When UAgBr$_{6}$ [C2, monoclinic] is calculated with DFT-HSE06, the calculated bandgap is 2.3 eV. We ran DFT-r2SCAN on Bi$_{2}$Sr [P2$_{1}$/m, monoclinic] and found that its E$_{f}$ is -0.7 eV atom⁻¹. When TiVC [I-42d] is calculated with DFT-PBEsol, the net spin moment is 0.0 μB per atom. When CdRb$_{2}$SiSe$_{4}$ [I-42m, tetragonal] is calculated with r2SCAN+rVV10, the calculated bandgap is 2.9 eV. We ran HSEsol on HgCu$_{2}$GeTe$_{2}$Se$_{2}$ [C2, monoclinic] and found that its cell volume per atom is 25 Å^3/atom. When VNiTe$_{2}$ [Pmna, orthorhombic] (double counting: fixed, kelvin: 600) is calculated with r2SCAN+DMFT at 600 K with a fixed double counting, paramagnetic, the calculated paramagnetic-phase band gap from dynamical mean-field theory is 0.0 eV and the largest long-time local moment (z component, paramagnetic DMFT) is 0.72 μB. We ran HSE06+D3 on SnPd$_{8}$Se$_{15}$O$_{40}$ [P1, triclinic] and found that its E$_{f}$ is -0.7 eV atom⁻¹. When a (211)-oriented ZnZr$_{2}$ surface [I4/mmm, tetragonal] is calculated with DFT-r2SCAN, the E$_{surf}$ is 1.9 J/m2. When ZnSc2S4 [Fd-3m] is calculated with DFT-HSE06, the calculated bandgap is 1.5 eV. Measurements on it find an optical gap of 2.1 eV (spinel, optical absorption). When a (111)-oriented W$_{3}$TaB$_{4}$ surface [Pmm2, orthorhombic] is calculated with DFT-r2SCAN, the N$_{2}$ adsorption energy (r2SCAN) is -0.78 eV. We ran a search for surface states (r2SCAN) on ScInS2 [P63/mmc] and found that its calculated extent of unoccupied surface states into the band gap is 0.00 eV, its calculated energy by which filled surface states extend into the bandgap is 0.00 eV and its calculated portion of the bandgap spanned by surface states is 0.00 eV. We ran DFT-HSE06 on Y2CrSbO7 [Imma] and found that its E$_{f}$ is -2.8 eV atom⁻¹. We ran DFT-r2SCAN on AuZr [P4/mmm, tetragonal] and found that its average vacancy-set energy is 1.59 eV. When samarium oxyiodide [P4/nmm, tetragonal] is calculated with HSE06+D3, the density ρ is 6.94 g/cm^3 and the energy relative to competing phases is -192 meV atom⁻¹. We ran r2SCAN+U on VAgTeO$_{6}$ [P-31c, trigonal] and found that its density ρ is 5.60 g/cm^3 and its energy relative to competing phases is 33 meV atom⁻¹. When a (100)-oriented antiperovskite Ca$_{3}$GeN surface is calculated with DFT-r2SCAN, the E$_{surf}$ is 0.8 J/m2.